Computed values

Compound & Symmetry & System & Functional & Remark & Result \\
\hline
Ir$_{3}$Zn$_{7}$ & C2/m & - & DFT (PBEsol) & - & Debye characteristic temperature from elastic data 324.7 K \\
Mn2Zn5Ga & Pbam & Hg substituting for Ga, 1 in 4 & DFT (PBEsol) & - & substitution energy 1.01 eV \\
HfGeO$_{4}$ & I4$_{1}$/amd & (110) facet, 11.8 Å film & optB86b-vdW & doubtful: it includes the strain energy of another functional's geometry & γ$_{surf}$ 1.36 J/m² \\
SrPdZnSn$_{2}$ & P4/nmm & (100) facet, 6.8 Å film & HSE06 hybrid DFT & doubtful & density of states within about 0.2 eV of the Fermi energy 0.502 states/eV per atom \\
PtNi$_{2}$Ag$_{3}$O$_{6}$ & C2/m & - & r2SCAN meta-GGA & - & total magnetic moment per atom 0.25 Bohr magnetons per atom \\
FrNaH2 & P4/nmm & (100) surface, 4.5 Å film & DFT (PBEsol) & - & ionization potential (IP) 3.81 eV \\
ZrIn2 & - & (001) film, about 14 Å thick & DFT (PBEsol) & - & E$_{vac}$ − E$_{F}$ 3.89 eV \\
CaRuO4 & I41/amd & - & TASK & - & largest local magnetic moment (spin contribution) 1.122 μ_B \\
SrCaAuZn$_{3}$ & Cm & - & PET-OMat-S (machine-learned potential) & - & cell volume per atom 23.1 Å3/atom \\
MgRhSb & F-43m & (110) surface, 8.7 Å film & HISS & doubtful: it includes the strain energy of another functional's geometry & γ$_{surf}$ 1.00 J/m² \\
Sc$_{3}$Zr & P4/mmm & (110) facet, 6.8 Å film & vdW-DF2 & - & E$_{vac}$ − E$_{F}$ 3.50 eV \\
CaMg$_{5}$Se$_{6}$ & C2/m & V$_{\mathrm{Mg}}^{0}$ center (site 3 of 3), 36-atom cell, from the pure elements & DFT-LDA & doubtful: it includes the strain energy of another functional's geometry & formation energy 4.68 eV \\
NiAgCu$_{2}$Al$_{6}$ & P3m1 & (11$\bar{2}$0) facet, 4.1 Å film & DFT (PBEsol) & - & γ$_{surf}$ 1.25 J/m² \\
MgTa2Se4 & Pnnm & - & PET-MAD-S 1.6+D3(BJ) (machine-learned potential) & - & Debye characteristic temperature from elastic data 306.8 K \\
VWGeSi3 & Amm2 & (010) surface, 4.5 Å film & MACE-MPA-0 (machine-learned potential) & - & γ$_{surf}$ 1.55 J/m² \\
AuGaSe$_{2}$ & I$\bar{4}$2m & (101) facet, 5.1 Å film & WC & - & conduction band minimum below the vacuum level 3.94 eV \\